1. low-density a-InGaZnO₄ (ρ = 5.24 g/cm³), O atom (bonded to 2 Ga and 1 Zn; 3.40 Å from the defect) at interstitial H (charge -1; as a hydroxyl; nearest metals Ga at 2.4 Å, Zn at 2.5 Å, Ga at 3.1 Å, Ga at 3.6 Å and Zn at 3.6 Å): DFT-r2SCAN (remark: such values missed their lab check; a learned potential made the glass; it may ionize in a larger cell; metals trap two of the electrons, and in HSE06 such forms are almost never as stable as charge +1; includes a lasting rearrangement of the glass) C_Q(¹⁷O) 5.26 MHz, electric field gradient asymmetry parameter 0.43